First-principles data

Within rev-vdW-DF2, Mo3VS2Se6 in P3m1 (on the lattice of Hf3VS2Se6) is found to have a magnetic moment per atom of 0.1 μB/atom. Within r²SCAN, Ti2Ta3V3 in No. 71 (at 20 GPa) is found to have a mean atomic volume of 15 Å³ per atom.